Ba5In in P4/mmm (+2.4% biaxial strain in the (100) plane, other dimensions held) was studied in r²SCAN+SOC, where its density of states within about 0.2 eV of the Fermi level equals 1.433 states/eV per atom, its energy relative to the unstrained cell equals 5.069 meV/atom and its mean in-plane stress, positive in tension equals 0.593 GPa.

Within r²SCAN+rVV10, Ir2PdSi2 in P4/mbm (on the lattice of Co2PdSi2) is found to have a density of states within about 0.2 eV of the Fermi level of 0.260 states/eV per atom.

Gd2BiO2 in I4/mmm (+1% biaxial strain in the (001) plane) was studied in PBEsol, where its density of states within about 0.2 eV of the Fermi level equals 0.142 states/eV per atom, its spin polarisation near the Fermi level equals -10.13 %, its largest spin moment on one atom equals 6.833 μB, its energy relative to the unstrained cell equals 2.131 meV/atom and its mean in-plane stress, positive in tension equals 1.661 GPa.

Within r²SCAN, Cu3Zn in P63/mmc is found to have a density of states within about 0.2 eV of the Fermi level of 0.256 states/eV per atom.